r2SCAN gives a (101)-oriented surface of Ca₆MgAl in I4/mmm (top layer Ca, then Al and, on the other side, top layer Ca, then Ca and Mg) a mean surface excess energy per unit area of 0.63 J m⁻² and a mean surface stress (fxx + fyy)/2 (tension positive) of 0.5 N/m. r2SCAN gives the (10-11) surface of C14 SrMg2 in P63/mmc (ending in Mg over Mg and Mg and, on the other side, ending in Sr over Sr and 2 Mg) a mean surface excess energy per unit area of 0.69 J m⁻² and a mean surface stress (fxx + fyy)/2 (tension positive) of 0.3 N/m.